{"formula": "a-InGaZnO4 cooled at a rate of 3 × 10¹² K/s", "case": "O atom (neighbours Zn at 2.03 Å (which has 4 O), In at 2.14 Å (5 O), In at 2.16 Å (5 O), In at 2.20 Å (6 O)), defect-free, melt-quenched sample 2", "xc": "r²SCAN ΔSCF", "remark": "not checked against measurements; a learned potential made the glass", "O 1s binding energy relative to the average for oxygen in the defect-free film [eV]": 0.51}